We ran DFT (r2SCAN) on YSc2ZrSb2 (#107) and found that its m(Y) is 0.04 Bohr magnetons, its m(Sc) is 0.43 Bohr magnetons and its m(Zr) is 0.11 Bohr magnetons. When Sc3Mg2In3 (#71) is calculated with DFT (r2SCAN), the bulk resistivity times mean free path along the axis where the product is largest is 29.7 ×10⁻¹⁶ Ω m². When LiIn2S3Br (#166) is calculated with r2SCAN shifted to the HSE06 gap, the refractive index extrapolated to infinite wavelength is 2.29, the high-frequency dielectric constant is 5.24, the index of refraction at 589 nm is 2.40, the long-wavelength refractive-index anisotropy is 0.033, the birefringence at a wavelength of 589 nm is 0.038 and the threshold energy for direct absorption of 1 per micrometer is 3.48 eV. We ran r2SCAN+U on Li5Cr3(PO4)4 (#1) and found that its E_f is -2.51 eV/atom. We ran DFT (r2SCAN) on La2Sc3Si4 (Pnma) and found that its 3p orbital population per Si atom (occupied states) is 3.1 and its occupied Si 3p band centre relative to E_F is -2.36 eV. We ran hybrid DFT (HSE06) on Tl5MnCl8 (#65) and found that its largest unsigned sphere-projected magnetic moment among manganese sites is 3.75 Bohr magnetons. When Nb4Rh (#69) is calculated with DFT (r2SCAN), the imaginary part of the interband dielectric function at 0.5 eV is 161, the imaginary part of the interband dielectric function at 0.75 eV is 98, the imaginary part of the interband dielectric function at 1 eV is 61, the imaginary part of the interband dielectric function at 1.25 eV is 40, the imaginary part of the interband dielectric function at 1.5 eV is 29 and the imaginary part of the interband dielectric function at 2 eV is 20. When SrCrTeO6 (#163) is calculated with DFT (r2SCAN), the unsigned quadrupole coupling constant (QCC) of O is 6.02 MHz and the frequency of the uppermost O NQR line is 1.69 MHz. We ran DFT (r2SCAN) on Sr3Ga4O9 (#2) and found that its ΔE_hull is 0.0 meV atom⁻¹, its cohesive energy of the solid is 5.19 eV/atom and its ρ is 4.70 g/cm^3. We ran r2SCAN+U+rVV10 shifted to the HSE06 gap on (NH4)2VF5 (#62) and found that its threshold energy for direct absorption of 1 per micrometer is 6.28 eV, its calculated absorption onset relative to the band gap is 2.49 eV, its threshold energy for direct absorption of 10 per micrometer is 7.49 eV, its linear absorption coefficient (direct transitions, 589 nm) is 0.00 per μm and its ideal solar conversion efficiency of a 0.5 micron thick PV cell without phonon-assisted absorption is 0.0 %. We ran DFT (r2SCAN) on CoPt2 (#139) and found that its magnetization M is 0.92 μB per atom. We ran DFT (r2SCAN) on Ti5Zn2C3 (R-3m) and found that its L* (CIELAB colour) is 69, its colour parameter a* is 4, its b* is -9 and its C* value in CIELAB color space is 10. When ZnCo2Se4 (Fd-3m) is calculated with r2SCAN shifted to the HSE06 gap, the linear absorption coefficient (direct transitions, 589 nm) is 9.8 per μm and the ideal solar conversion efficiency of a 0.5 micron thick PV cell without phonon-assisted absorption is 11.0 %. We ran r2SCAN+rVV10 on K2SiS3 (P-1) and found that its hole effective mass at 8° from [11−1] is 2.9 mₑ, its hole effective mass at 13° from [1−11] is 5.9 mₑ and its hole effective mass at 17° from [1−1−1] is 10 mₑ. We ran DFT (r2SCAN) on GdRh2Si2 (#139) and found that its density of states at the Fermi energy is 0.25 per eV per atom. When Ni3CuSi6 (#166) is calculated with DFT (r2SCAN), the shortest Ni–Si bond length is 2.27 Å and the shortest Ni–Cu bond length is 2.37 Å. When La3PtTe2 (#139) is calculated with r2SCAN+rVV10, the partial DOS of La 5d states at E_F per eV and La atom is 1.49, the partial DOS of La 4f states at E_F per eV and La atom is 0.12, the partial DOS of Pt 5d states at E_F per eV and Pt atom is 0.18, the partial DOS of Te 5s states at E_F per eV and Te atom is 0.002 and the partial DOS of Te 5p states at E_F per eV and Te atom is 0.065. When SrScPt2Cu (I-4m2) is calculated with DFT (r2SCAN), the mean Sr Bader volume is 18.0 Å³, the mean Sc Bader volume is 11.2 Å³, the mean Pt Bader volume is 28.4 Å³ and the mean Cu Bader volume is 16.8 Å³. We ran DFT (r2SCAN) on CaEuAuN (#63) and found that its m(Eu) is 6.52 Bohr magnetons and its m(N) is -0.09 Bohr magnetons. We ran DFT (r2SCAN) on La5SnSi2 (#140) and found that its compression modulus is 49 GPa. When Li2In2Te3Se (C2) is calculated with r2SCAN+rVV10 shifted to the HSE06 gap, the refractive index extrapolated to infinite wavelength is 2.53, the high-frequency dielectric constant is 6.38, the index of refraction at 589 nm is 2.83, the long-wavelength refractive-index anisotropy is 0.021, the birefringence at a wavelength of 589 nm is 0.075 and the threshold energy for direct absorption of 1 per micrometer is 2.36 eV. When CsCdAuS2 (#67) is calculated with r2SCAN+rVV10, the mean Cs Bader volume is 36.6 Å³, the mean Cd Bader volume is 18.2 Å³, the mean Au Bader volume is 26.2 Å³ and the mean S Bader volume is 28.5 Å³. When LaNi2GaN (#63) is calculated with DFT (r2SCAN), the electric field gradient V_zz at N is 2.81 ×10²¹ V/m², the EFG asymmetry parameter η at the N site is 0.27, the unsigned quadrupole coupling constant (QCC) of N is 1.39 MHz and the frequency of the uppermost N NQR line is 1.14 MHz. We ran DFT (r2SCAN) on MnNi5Rh2 (Pbam) and found that its partial DOS of Mn 3d states at E_F per eV and Mn atom is 0.45, its partial DOS of Ni 3d states at E_F per eV and Ni atom is 1.01 and its partial DOS of Rh 4d states at E_F per eV and Rh atom is 1.03.